{"compound": "Si(110) slab with H atoms on the remaining surface sites", "system": "band of the symmetric Si-H stretch of SiH3 bonded to Si (one mode per cell) at the reacting site before the step Si2H5* → SiH* + SiH4(g) (at two bonded surface atoms (Si-Si2H5 and Si-H)), 1.3 nm² cell", "method": "rev-vdW-DF2", "remark": "not checked against measurements", "infrared intensity (per cell, field normal to the surface) [km/mol]": 21}
{"compound": "amorphous SiO2 surface carrying 4.1 × 10¹⁴ OH/cm²", "system": "band of the O-H stretch of hydrogen-bonded OH bonded to Si (one mode per cell) at the reacting site after the step O-H* + HfCl4 → O-HfCl3* + HCl, 1.5 nm² cell", "method": "rev-vdW-DF2", "remark": "not checked against measurements; one small patch, and a learned potential made the glass; the product may have lower forms", "infrared intensity (per cell, field normal to the surface) [km/mol]": 21}